DFT results

SnTa4Nb4O21 (P2/c) | r²SCAN | average volume per atom: 12.3 Å^3/atom
Rb2TeCl4 (I4/mmm) | HSE | computed VBM–CBM gap: 3.07 eV
AcRhO3 (Pnma), (201) surface plane | r2SCAN+rVV10 (remark: from the mean of two faces 0.8 eV apart) | ionization potential (semilocal DFT): 3.77 eV | electron affinity E_ea calculated with a semilocal XC functional: 3.07 eV
Bi2SF4 (Cm) | HSE | computed E_g (direct): 3.48 eV | computed fundamental gap including spin–orbit effects: 3.01 eV
CuBe2AlS4 (Pc) | HSE | computed VBM–CBM gap: 3.95 eV
GaO (Pbca) | rev-vdW-DF2 | magnetization M: 0.00 Bohr magnetons per atom
Sc15Pd4Al5 (R3m) | r²SCAN (remark: the magnetic order is undecided) | highest magnetic moment on any atom: 0.10 μ_B | spontaneous magnetization: 0.02 T | absolute DOS spin polarization at E_F: 11 % | energy of the lowest non-ferromagnetic order relative to the ferromagnetic state: 1 meV per magnetic atom
Ni11Pt2B12 (C2/m) | r²SCAN | bulk modulus B: 270 GPa
Co3Ni2Al5 (R-3m) | r²SCAN | average volume per atom: 11.6 Å^3/atom
KCu4Se3 (P4/mmm), (102) surface plane | r²SCAN | specific surface energy: 0.25 J m-2
Ba10As2Se7 (P21/c) | r²SCAN | enthalpy of formation: -2.10 eV/atom
CaY7Si8Te24 (P312), (0001) surface | RPBE | E_ads of CO (RPBE): -0.01 eV
Ca2NiAlO5 (Ima2) | r²SCAN | crystal elongation from the Wulff construction: 1.1 | flatness of the Wulff polyhedron: 1.06 | proportion of the equilibrium particle surface occupied by the dominant facet type: 25 % | weighted surface energy of the Wulff shape: 1.39 J m-2 | E_form (5 nm NP): -2.547 eV/atom | sphericity of the Wulff shape: 0.96
CaMg2F6 (C2/m), (10-1) surface plane | r²SCAN | ionization energy: 8.66 eV
TiV5C6 (C2/m), (10-1) surface plane | r²SCAN | work function: 4.12 eV
Mn2ZrTe4 (P21/m) | r2SCAN+rVV10 | average volume per atom: 26.2 Å^3/atom